First-principles data

Calculations on MgLa2SiO6 in R-3, rhombohedral (-3.6% biaxial strain in the (0001) plane, other dimensions held) with PBEsol yield a theoretical smallest direct gap of 3.763 eV.